CO-loss channel in gas-phase electron ionization of SnH2(CO) yielding 2 electrons and SnH2⁺ as loosely associated fragments | PBE0-D3(BJ)//ωB97X-D3(BJ) (remark: not checked against measurements) | 0 K thermochemical threshold energy: 8.29 eV